DFT results

- F-43m phase of GaAs with Mg-for-Ga substitution at 6.25% of the Ga positions (doping level 1.4×10²¹ cm⁻³), periodically doped with neutral impurities, r2SCAN cell parameters from before doping, excluding SOC: HSE06 on r2SCAN geometries (remark: this method missed its lab check) increase in the optical gap ΔEg,opt (undoped host, rigid bands, equal hole density) 0.652 eV, optical effective mass of the undoped host at the same hole concentration in the rigid-band approximation 0.428 m0, unscreened plasma frequency ħω_p (rigid-band model of the undoped host, same hole density) 2.10 eV
- CHCHCH/Co(0001) adsorption system: rev-vdW-DF2 net QTAIM charge on the adsorbate -0.82 e, ΔWF on adsorption, 0.85 nm² per adsorbate -0.57 eV, top harmonic vibrational frequency of the adsorbed species 2987 cm⁻¹
- triclinic WO3 (P-1): optB88-vdW//rev-vdW-DF2 (remark: not checked against measurements; has imaginary modes) ΔGf(200 °C) from W(s) and O2(g, 1 bar), harmonic approximation -2.043 eV atom⁻¹, ΔGf(300 °C) from W(s) and O2(g, 1 bar), harmonic approximation -1.977 eV atom⁻¹, ΔGf(400 °C) from W(s) and O2(g, 1 bar), harmonic approximation -1.912 eV atom⁻¹
- O3 on the (111) surface of iridium precovered with 5.8 oxygen atoms per nm², in-plane cell area 1.03 nm²: rev-vdW-DF2 (remark: this method missed its lab check on clean surfaces; an adsorbed state may be short-lived; it may split as it lands) adsorbate binding energy (negative = attractive) -2.47 eV, change in E_ads with respect to the pristine surface (positive = less strongly bound) 0.21 eV
- gaseous Ru(cod)(CO)3, name: tricarbonyl(1,5-cyclooctadiene)ruthenium: ωB97X-D3(BJ) stockholder (Hirshfeld) charge on Ru 0.27 e, Hirshfeld charge on the 1,5-cyclooctadiene ligand -0.08 e, least positive net Hirshfeld charge on one coordinated CO -0.07 e, most positive Hirshfeld fragment charge of any coordinated CO -0.02 e
- the gas-phase abstraction Ru(C2H5)Cp(CO)2 + NH2 → Ru(CH3CH)Cp(CO)2 + NH3: ωB97M-V//ωB97X-D3(BJ) (remark: this method missed its lab check on activation energies) enthalpy of activation at 298 K (doublet pathway, from separated reactants) 8.3 kJ/mol
- bilayer-stepped 4H-SiC(0001), otherwise H-saturated, reaction SiH3Cl(g) → SiH3* + Cl* (dissociative adsorption; SiH3 goes to the C atom and Cl to the Si atom) at an atom of a step's edge and a top atom bonded to it (bare C and bare Si), A = 2.62 nm² per surface cell: RPBE//r2SCAN+rVV10 (remark: not checked against measurements) adsorption energy before reaction (negative if bound) 0.02 eV, ΔE_rxn from the separated reactants to the product -1.71 eV
- rhombohedral molybdenum disulfide, Zr substituting for Mo: r2SCAN+rVV10 with HSE06 band edges (remark: less sure for a partly filled d or f shell) (−2/−1) defect level above the top of the valence band 0.72 eV, (−2/−1) defect level below the bottom of the conduction band 0.71 eV
- monoclinic (P21/c) Hf0.5Zr0.5O2 with La on 3.12% of cation sites and F on 1.56% of anion sites, zero external stress, random alloy modelled by one Zr16Hf15LaO63F SQS: HSE06 mean static dielectric constant at fixed strain 18.5, lowest principal low-frequency permittivity at constant strain, electronic plus ionic 15.5, intermediate principal static κ at fixed strain 19.2, greatest principal value of the static relative permittivity tensor at zero strain change 20.7
- bare Si(100) p(2×2) surface with tilted dimers, Zn atom (in CH3Zn; bonded to C, and to Si of the surface) of reacted ZnMe2 (split into CH3Zn (on Si) and CH3 (on Si)), surface concentration Γ = 0.85 nm⁻²: PBEsol ΔSCF on r2SCAN+rVV10 geometries (remark: its lab check passed, but had no case like this; its calibration, in a metal, may not carry over; other products may be lower) Zn 2p3/2 XPS binding energy referred to the vacuum level of the surface before adsorption and calibrated to a single measured peak 1027.25 eV
- gas-phase fragmentation of the rearranged NiH2⁺ cation to H⁺ and neutral NiH: ωB97M-V//ωB97X-D3(BJ) (remark: not checked against measurements) ΔE of dissociation at 0 K 8.15 eV
- one Re atom on free-standing graphene with a six-atom hole (one ring) whose 6 rim atoms each carry one H: rev-vdW-DF2 on r2SCAN+rVV10 geometries (remark: not checked against measurements; a trap on the path costs more to leave; assumes that the spin changes freely) Eb for penetration through the sheet, from the landing site 0.33 eV
- face-centered cubic gold, interstitial N (N(i)) diffusion, path: the lowest for long-range travel: RPBE migration energy ΔEm 0.62 eV
- isolated neutral Sr–Hg atom pair, lowest-energy electronic state found: scalar-relativistic r2SCAN splitting between the two lowest-energy electron configurations found (R = 1.5 Å) 0.63 eV, splitting between the two lowest-energy electron configurations found (R = 1.6 Å) 0.40 eV, splitting between the two lowest-energy electron configurations found (R = 2 Å) 0.34 eV, splitting between the two lowest-energy electron configurations found (R = 2.2 Å) 0.46 eV, splitting between the two lowest-energy electron configurations found (R = 2.4 Å) 0.18 eV, splitting between the two lowest-energy electron configurations found (R = 2.6 Å) 0.08 eV
- α-cristobalite SiO2(101) at a single-silanol coverage of 4.9 groups/nm², etch step (*O)3SiCl + HF(g) + H2O(g) → (*O)2SiClF + *OH + H2O(g) (HF breaking the Si-O back bond, with H2O as the proton's relay), simulation cell of 1.63 nm²: RPBE//r2SCAN+rVV10 (remark: not checked against measurements) total binding energy of the two coadsorbed reactants relative to the free molecules and surface (negative if bound) -0.79 eV, ΔE_rxn with reactants and products at infinite separation 0.57 eV, net energy change from separated reactants to separated products at the best site located -0.01 eV, ΔE (separated reactants → adsorbed products) 0.49 eV
- reaction cod* → cyclo[CH2CH2CHCHCH2CHCHCH]* + H* on Al/Ir-terminated IrAl(110), cod: 1,5-cyclooctadiene: harmonic transition-state theory on r2SCAN+rVV10//rev-vdW-DF2 (remark: the same calculation in rev-vdW-DF2 missed its lab check on barriers) log10 of the rate constant of the forward reaction in s⁻¹ at 200 °C 6.0, log10 of the rate constant of the forward reaction in s⁻¹ at 300 °C 7.2, log10 of the rate constant of the forward reaction in s⁻¹ at 400 °C 8.1, log10 of the reverse rate constant in s⁻¹ at 300 °C, per site at unit coverages 4.7, log10 of the reactive uptake coefficient per gas-surface collision at T = 300 °C 0.0
- O_N defect in a TiN(111)/orthorhombic Hf0.5Zr0.5O2/TiN(111) capacitor, 3.5 Å into the electrode, measured from interface 1, bonded to 6×Ti, 6.3×10¹³/cm²: LAK (remark: one site in one model; not checked against measurements) defect formation energy, EF set by the metal electrode, μ from the total energies of the O2 and N2 molecules -1.82 eV
- bare NiAl(110), reaction Hf(NMe2)4 → C8H23HfN4* + H* (by C-H scission; Hf(NMe2)4 = tetrakis(dimethylamido)hafnium) at a full inhibitor layer of aniline (bound by aniline → C6H6N* + ½ H2; 4.3 per nm²), 0.92 nm² cell: optB88-vdW//r2SCAN+rVV10 (remark: not checked against measurements; the inhibitors move aside, over an unknown barrier) reaction energy with the products still adsorbed, referenced to the separated reactants 0.02 eV
- gaseous SiH(NH2)2⁺, singlet, cation of: diamidohydridosilicon: ωB97X-D3(BJ) stockholder (Hirshfeld) charge on Si 0.74 e, Hirshfeld partial charge on the terminal hydrogen bound to the central silicon 0.02 e, Hirshfeld q(NH2) per ligand 0.12 e
- β-Ga2O3 (C2/m) with Ge on 1.67% of the Ga sites (6.3×10²⁰ cm⁻³), periodic array of neutral dopants, site beside 4 O, at the undoped r2SCAN lattice, site symmetry m, no spin-orbit coupling: r²SCAN (remark: not checked against measurements; another form is close in energy, and other methods may prefer it) number of delocalised electrons contributed per dopant 1
- amorphous form of InGaZnO4, O atom (bonded to 1 In, 1 Ga and 1 Zn; 2.55 Å from the defect) at interstitial H (charge -1; as H on metal; nearest metals Zn at 1.6 Å, Ga at 1.9 Å, Zn at 2.7 Å, Zn at 3.0 Å and Zn at 3.6 Å): r²SCAN (remark: such values missed their lab check; a learned potential made the glass; usually not the lowest form at this charge) ¹⁷O quadrupolar coupling constant C_Q 4.50 MHz, asymmetry parameter η of the electric field gradient tensor 0.35
- gaseous TiCl(OH)3⁻, doublet, anion of: chlorotrihydroxotitanium: ωB97X-D3(BJ) r(Ti-Cl) 2.393 Å, distance from the Ti centre to the nearest ligand O atom 1.889 Å, center-to-ligand d_max(Ti–O) 1.922 Å, narrowest Cl–Ti–O angle 97 deg, maximum Cl–Ti–O valence angle 111 deg, O-Ti-O bond angle (min.) 109 deg
- amorphous HfO2 on monolayer MoS2, Hf atom (bonded to 6 O at 1.99 to 2.27 Å; 2.6 Å from the defect's centre; 5.1 Å into the amorphous HfO2 from the interface) at interstitial H (charge +1; 5.9 Å into the amorphous HfO2 from the interface) in a stack: PBEsol ΔSCF on HSE06+D3(BJ) geometries (remark: atoms' shifts narrowly missed their lab check; one small model of the interface; the frozen core made Hf's shifts 21% too large in test molecules) Hf 4f chemical shift from the average binding energy in the bulk-like region of the amorphous HfO2 in the absence of the defect 0.18 eV, Hf 4f initial-state shift with respect to the average binding energy in the interior of the amorphous HfO2 without the defect 0.13 eV, Hf 4f final-state shift, referenced to the mean peak position in the interior of the pristine amorphous HfO2 0.05 eV
- N substituting for O, with extra H, close to the interface of amorphous Al2O3 with bixbyite-type In2O3(001), 7.2 Å from interface 1, on the bixbyite In2O3 side: TASK (remark: one site in one model; the passivant doesn't stay bonded at the defect; the same calculation in HSE06 missed its lab check) (+3/0) charge-transition level measured from the valence-band top of bixbyite In2O3 0.37 eV
- one Ga atom on free-standing monolayer GaSe with one Se vacancy in the upper face: rev-vdW-DF2 on r2SCAN+rVV10 geometries (remark: not checked against measurements; may not be converged; a trap on the path costs more to leave) activation energy for passing through the sheet from above, starting from the landing site 2.17 eV, penetration barrier from below, relative to the landing site 2.02 eV
- the reaction CH2OH* → CH2* + OH* on W(110): rev-vdW-DF2 (remark: not checked against measurements) ΔE_rxn (species adsorbed separately) -1.67 eV
- isolated neutral Rb–Lu atom pair, lowest state found, E(AB) − E(A) − E(B): scalar-relativistic PBE0 (remark: not checked against measurements) interatomic potential at 0.8 Å 545.2 eV, interatomic potential at 0.9 Å 340.6 eV, interatomic potential at 1 Å 218.4 eV, interatomic potential at 1.1 Å 144.1 eV, interatomic potential at 1.2 Å 96.26 eV, interatomic potential at 1.3 Å 65.47 eV
- bare Ru(0001), O atom (in O2Ru; bonded to Ru, and to Ru of the surface) of reacted RuO4 (split into O2Ru (on Ru) and 2 × O (on Ru)), coverage 0.99 per nm²: PBEsol ΔSCF on r2SCAN+rVV10 geometries (remark: its lab check passed, but had no case like this; other products may be lower) O 1s binding energy (referenced to the Fermi level, calibrated to one measured line) 529.91 eV
- Bi_2 cluster on the clean m-HfO2(-111) surface, lowest-energy structure found, unreacted with the surface: rev-vdW-DF2 (remark: the same calculation in r2SCAN+rVV10 missed its lab check; a cluster changed between flat and heaped in this method) energy released per atom when isolated adatoms aggregate into the cluster (positive if exothermic) 0.97 eV, E_(N−1) + E1 − EN (adsorbed clusters and isolated adatom) 1.94 eV, cluster binding energy per atom with respect to atoms in vacuum (> 0 if bound) 2.04 eV
- a-In–Ga–Zn–O with cation ratio In:Ga:Zn = 2:2:1, Ga atom (bonded to 4 O at 1.82 to 1.90 Å) (the lower in coupling of 2 such), pristine structure from quench run 4: r2SCAN with semicore states (remark: such values missed their lab check; a learned potential made the glass) ⁷¹Ga quadrupole coupling C_Q (eQV_zz/h) -19.7 MHz
- gas-phase negative ion formation via e⁻ + RuCl4 → RuCl3 + Cl⁻: r2SCAN-D4//ωB97X-D3(BJ) (remark: not checked against measurements; a ground state's spin is unsure) thermodynamic threshold (T = 0 K) -0.96 eV
- BBB/Rh(111) adsorption system: RPBE//rev-vdW-DF2 (remark: the same calculation in rev-vdW-DF2 missed its lab check) formation energy with BH3(g) and H2(g) as reference states -3.03 eV